bare Rh(111), C atom (in C2H5; bonded to 2 H and C, and to 2 Rh of the surface) of reacted ZnEt2 (split into C2H5Zn (on Rh) and C2H5 (on Rh)), coverage 1.01 per nm² / RPBE ΔSCF on r2SCAN+rVV10 geometries (remark: its lab check passed, but had no case like this; other products may be lower) / C 1s core-electron binding energy (CEBE) from EF on a scale anchored to one measured line: 283.93 eV
bare wurtzite ZnO(10-10), reaction Zn* + In(CH3)3(g) → [1 In in Zn's place, with 1 CH3 adsorbed]* + Zn(CH3)2(g) at a top Zn atom (originally bonded to 3 O), 1.34 nm² cell / r2SCAN+rVV10 (remark: not checked against measurements) / ΔE_conv: -0.99 eV
free pair of neutral neon and tellurium atoms, lowest-lying state found, central collision (b = 0), energy in the centre-of-mass frame / scalar-relativistic Hartree-Fock (remark: not checked against measurements) / distance of closest approach at 1000 eV: 0.503 Å / distance of closest approach at 3000 eV: 0.3336 Å
cassiterite (SnO₂), substitutional Al on the Sn site, defects of charge -1 at 1×10²⁰ cm⁻³, no scattering by free electrons or holes, mean over crystal directions / r2SCAN + T-matrix and Boltzmann transport (remark: this method missed its lab check on dopants that give free carriers; the defect's scattering is probably a little low) / κL reduction at room temperature: 18 % / extra thermal resistivity at room temperature: 4.7 m K/kW
a free-standing (001) film of 6 cation layers cut from tetragonal (P42/nmc) HfO2, indexed on a 3.6 × 3.6 × 5.2 Å cell, 1×2 cell, bare / one-shot HSE06 on r2SCAN+rVV10 orbitals and geometries (remark: not checked against measurements) / polymorph energy of the bulk from which the slab was cut, measured from the monoclinic (P21/c) bulk: 155.5 meV per cation
non-crystalline Ta₂O₅ with 4.7 surface OH groups per square nanometer, reaction O-H* + MoO2Cl2 → O-MoO2Cl* + HCl at a full inhibitor layer of (dimethylamino)trimethylsilane (bound by SiMe3(NMe2) + H* → SiC3H9* + C2H7N; 3.9 per nm²), less one molecule per cell,, surface cell area 1.27 nm² / rev-vdW-DF2//r2SCAN+rVV10 (remark: not checked against measurements; one patch of a glass that a learned potential made; the slab has a lower form) / ΔETS (vs. separated reactants): 0.25 eV / energy barrier with respect to the adsorbed state: 0.85 eV / increase in TS energy caused by the inhibitor, relative to the uninhibited surface, each at its best site: 1.38 eV / adsorbed-product state energy with respect to the isolated reactants: -0.49 eV / ΔE_rxn (separated reactants → separated products): -0.18 eV
Si–C bond cleavage in the SiC or SiCO cluster model Si(OH)F₂-CH₂SiH₃ by HF₂⁻ in aqueous solution, 1 M etchant, 3 more waters treated explicitly, associative channel / LC-ωPBE-D3(BJ)/SMD//B3LYP-D4 (remark: this method missed its lab check) / Gibbs free energy of the reactant complex relative to the separated reactants at 25 °C: 16.4 kJ mol⁻¹ / Gibbs energy of the first transition state relative to the separated reactants (Si-F forms and Si-O forms, 25 °C): 89.3 kJ/mol / free-energy difference at 25 °C (first intermediate, an adduct, minus separated reactants): 49.1 kJ mol⁻¹ / Gibbs free energy ΔG at 25 °C of the second transition state, in which the Si–O bond breaks and H is transferred, referenced to infinitely separated reactants: 88.6 kJ mol⁻¹ / Gibbs free energy change from the separated reactants to the second intermediate, an adduct, at 25 °C: 25.4 kJ mol⁻¹ / G_rel of the 3rd TS (Si-F bond-forming step, T = 25 °C, zero at separated reactants): 69.2 kJ mol⁻¹
P21/c monoclinic phase of HfO₂ with Sr dopants at 3.12% of cation sites and charge-neutralizing O vacancies at 1.56% of sites, lattice-matched to the polar phase's (111) plane under +1% biaxial strain, own minimum-energy orientation, cation disorder from a single Hf₃₁SrO₆₃ SQS / r2SCAN+rVV10 / Sr effective coordination number: 5.7 / average first-shell bond length of Sr: 2.407 Å / Hf effective coordination number: 6.6 / average first-shell bond length of Hf: 2.116 Å / O effective coordination number: 3.3 / average first-shell bond length of O: 2.115 Å